First-principles data

tetragonal InScS3 [I41/amd, tetragonal] by r²SCAN → r2SCAN high-frequency relative permittivity 6.30